First-principles data

Al2BAs3 (space group I-4m2), -1.5% biaxial strain in the (001) plane / PET-OMAD-S+D3(BJ) (machine-learned potential) / E_strain: 3.722 meV per atom / mean in-plane normal stress in the tension-positive convention: -2.122 GPa
YScAlN3 (space group P3m1), +1.6% uniaxial strain along [1-100] / r2SCAN meta-GGA / E_strain: 2.239 meV per atom / longitudinal stress in uniaxial tension (+) or compression (−): 3.987 GPa
thorium nitride fluoride (ThNF) (space group R-3m, #166), (0001) plane strained biaxially by +1.5% / SevenNet-0 (machine-learned potential) / E_strain: 5.363 meV per atom / mean in-plane normal stress in the tension-positive convention: 3.532 GPa
15R-silicon carbide, -1.6% uniaxial deformation along [11-20] / Tersoff (force field) / E_strain: 3.762 meV per atom / longitudinal stress in uniaxial tension (+) or compression (−): -7.263 GPa
copper germanium sulfide (Cu2GeS3) (space group Imm2, #44), -1.5% uniaxial deformation along [010] / MACE-MPA-0 (machine-learned potential) / E_strain: 1.211 meV per atom / longitudinal stress in uniaxial tension (+) or compression (−): -1.379 GPa
CdGa4P4Se (space group R3m), +5.4% shear strain between [1-100] and [11-20] / DFT (PBEsol) / E_strain: 9.047 meV per atom / shear component of the stress tensor: 2.503 GPa
AlB2P2As (space group I-4m2, #119), (001) plane strained biaxially by +1% / r²SCAN-L / E_strain: 2.120 meV per atom / mean in-plane normal stress in the tension-positive convention: 2.338 GPa
In2AlP2As (space group I-4m2, #119), (001) plane strained biaxially by -0.8% / r2SCAN meta-GGA / E_strain: 1.038 meV per atom / mean in-plane normal stress in the tension-positive convention: -0.838 GPa